Simulation summary

With r2SCAN+rVV10, we obtain for a surface Ru atom (bonded to H and 9 Ru, and to C of the adsorbate; level with the adsorbate-free surface's top heavy atom) beside intact adsorbed MeCHO on pristine Ru(0001) (coverage 0.99 per nm²) (remark: at best metastable, as a reacted form is lower) a d_Ru-H of 1.81 Å, a length of the shortest ruthenium–ruthenium bond of 2.60 Å, a longest Ru–Ru bond of 2.74 Å and a distance from surface Ru to the bonded C atom of the adsorbate of 2.23 Å.
Calculations on the reaction CCCC* → 2 C2* on Ni-terminated δ-Ni2Si(100) (axes b < a < c) with RPBE//rev-vdW-DF2 yield a forward barrier E$_a$,fwd, referenced to the adsorbed reactant of 1.41 eV.
Calculations on the 11 O atoms (those within 4 Å of the defect) at interstitial H (charge -1; as H on metal; nearest metals Zn at 1.6 Å, Zn at 1.7 Å, Ga at 2.7 Å, Zn at 3.1 Å and In at 3.1 Å) in amorphous InGaZnO4 of low density (5.24 g/cm³) with r2SCAN (remark: not checked against measurements; a learned potential made the glass; usually not the lowest form at this charge; without the cell's charged background, about 0.2 eV higher per unit of positive charge) yield an initial-state contribution to the mean oxygen 1s binding-energy shift from the same atoms in the absence of the defect of -0.11 eV.
With rev-vdW-DF2, we obtain for AlH(CH$_3$)Br adsorbed on Al-terminated γ-TiAl(110) (remark: this method missed its lab check on binding energies; some starts fell apart, so it may be short-lived) a harmonic Gibbs free energy of adsorption at 10 Pa and 200 °C of -0.47 eV, a harmonic Gibbs free energy of adsorption at 10 Pa and 300 °C of -0.19 eV and a harmonic Gibbs free energy of adsorption at 10 Pa and 400 °C of 0.08 eV.
Calculations on dissociative electron attachment to gas-phase Mo(CO)(PF3) producing Mo(PF3)⁻ and CO with ωB97M-V//ωB97X-D3(BJ) (remark: not checked against measurements; a ground state's spin is unsure; spin-contaminated) yield a thermodynamic threshold (T = 0 K) of 0.67 eV.
Calculations on the aqueous-phase deprotonation [Cu(C$_2$H$_7$NO)(H$_2$O)$_4$]²⁺ → [Cu(C$_2$H$_7$NO)(OH)(H$_2$O)$_2$]⁺ + H⁺ + H$_2$O (ligand, in any protonation state: ethanolamine) with ωB97M-V/SMD//B3LYP-D4 with 12 explicit outer waters (remark: this method missed its lab check; the method's mean absolute error on like measurements is 1.6 log units) yield a pKa value at 25 °C of 7.0 and a Δ$_r$G° at 25 °C of 39.9 kJ/mol.
With r2SCAN+rVV10, we obtain for Ca/Si co-substituted wurtzite GaN with cation-site fractions of 25% Ca and 25% Si (stress-free, one quasi-random Ga24Ca12Si12N48 cell) a V per cation of 24.08 Å³, a c/a axial ratio of 1.578 and a mean internal coordinate u of 0.3848.
Calculations on the point defect $\mathrm{Sn_{Ga}}$ in cubic AsGa (in the growth that favours it most, with chemical potentials relative to the elements of -0.14 eV for Sn and -0.9 eV for Ga) with r2SCAN with HSE06 band edges + a hydrogenic model with r2SCAN's band mass (remark: not checked against measurements) yield a formation energy E$_f$ of the defect with charge 0 for a Fermi level at the top of the valence band of 0.95 eV.
With PBE0-D3(BJ), we obtain for the gas-phase reaction Si(NEt2)4 → Si(NEt2)3 + NEt2 a d$_{reactant}$(Si-N), leaving ligand of 1.724 Å, a total Wiberg-Mayer bond index to the leaving ligand of 0.81, a relaxed force constant of the cleaved bond, before cleavage of 409 N/m, a Q$_{Bader}$(L), L = leaving ligand, reactant geometry of -0.79 e and a D$_e$ (frozen fragment geometries) of 430 kJ/mol.
Calculations on the O atom (of those within 4 Å) whose 1s level changes most at an O vacancy (charge 0) in a-InGaZnO (In:Ga:Zn = 1:3:2) with r2SCAN (remark: such values missed their lab check; a learned potential made the glass) yield a mean magnitude of the ¹⁷O quadrupolar coupling constant C_Q over the 3 sites coordinated by 1 In and 2 Ga of 5.86 MHz and a size of the quadrupole coupling C_Q of ¹⁷O (mean over the 3 sites where it's bonded to 1 In, 2 Ga and 1 Zn) of 2.49 MHz.
With PBE0-D3(BJ) on r2SCAN+rVV10 geometries, we obtain for one Xe atom in densified vitreous SiO$_2$ (at one cell's bottleneck, in a ring of 8 Si and 8 O atoms, centred 1.76 Å from the nearest atom of the undisturbed glass, closest contact Xe to O 2.69 Å) (remark: not checked against measurements; the glass is a bond-switching model) a permeation barrier (highest point on the lowest-barrier path through the glass, relative to the free gas) of 3.07 eV and a diffusion barrier (highest point on the lowest-barrier path through the glass, relative to the lowest-energy site) of 3.11 eV.
With HSE06 ΔSCF on r2SCAN+rVV10 geometries, we obtain for a C atom (in C9H24N3Zr; bonded to 3 H and N; one of 3 alike) of the adsorbed product of the step O-H* + Zr(NEtMe)4 → O-Zr(NEtMe)3* + HNEtMe on (-111)-oriented monoclinic ZrO$_2$ after surface hydroxylation (4.5 × 10¹⁴ OH/cm² in bridging sites) (coverage 0.75 per nm²) (remark: not checked against measurements; the product may have lower forms) a C 1s photoemission binding-energy shift ΔE$_b$ from the C site bonded to 3 H and N in an isolated TEMAZr molecule of -0.77 eV.
Calculations on F-43m SiGe containing 8.7×10²⁰ cm⁻³ of Bi_Ge defects (3.7% of Ge sites) (ordered alloy, periodic array of neutral dopants, at the undoped r2SCAN lattice, no spin-orbit coupling) with TASK on r2SCAN geometries (remark: the same calculation in HSE06 missed its lab check) yield an optical mass for the same number of electrons added to the frozen bands of the undoped host of 0.362 m_e and an unscreened plasma energy of the undoped host in the rigid-band approximation at the same electron concentration of 1.82 eV.
Calculations on a Hf atom (bonded to 5 O at 1.97 to 2.46 Å and 1 N at 2.05 Å; bonded to the added N; 0.9 Å into the amorphous HfO2 from the interface) at an O vacancy with added NH (charge +4; 1.3 Å into the amorphous In2O3 from the interface) in a stack of amorphous HfO2 on amorphous In2O3 with r2SCAN ΔSCF on HSE06 geometries (remark: atoms' shifts narrowly missed their lab check; one small model of the interface; includes a wider rearrangement of the stack; atoms move off their sites; the passivant doesn't stay bonded at the defect; the frozen core made Hf's shifts 21% too large in test molecules) yield a Hf 4f binding energy shift relative to the average inside the defect-free amorphous HfO$_2$ of 0.30 eV.
Calculations on orthorhombic Si$_2$Ti (space group Fddd, no. 70) (C54 structure, axes b < a < c, in tension along [110], other stresses relaxed) with r2SCAN yield a transverse strain along [001] at 1% tensile strain of -0.1 %, a transverse strain along [001] at 2.5% tensile strain of -0.1 %, a transverse strain along [001] at 5% tensile strain of -0.3 %, a transverse strain along [001] at 7.5% tensile strain of -0.5 %, a transverse strain along [001] at 10% tensile strain of -0.8 % and a transverse strain along [001] at 12.5% tensile strain of -1.1 %.
With PBEsol (partly with r2SCAN force constants) + T-matrix and Boltzmann transport, we obtain for Nb on C's site in 3C-SiC (space group F-43m) (charge +1, Nb relaxed off the site, no free-carrier scattering, 1e20 defects/cm³) (remark: the same calculation in r2SCAN missed its lab check on dopants that give free carriers; the defect's scattering is probably a little low; from a small supercell, whose images affect the defect strongly) an average rate of phonon scattering by defects at 2 THz from bond-stiffness changes alone of 0.45 ns⁻¹, an average rate of phonon scattering by defects at 3 THz from bond-stiffness changes alone of 3.2 ns⁻¹, an average rate of phonon scattering by defects at 4 THz from bond-stiffness changes alone of 22 ns⁻¹, an average rate of phonon scattering by defects at 6 THz from bond-stiffness changes alone of 160 ns⁻¹, an average rate of phonon scattering by defects at 8 THz from bond-stiffness changes alone of 180 ns⁻¹ and an average rate of phonon scattering by defects at 12 THz from bond-stiffness changes alone of 140 ns⁻¹.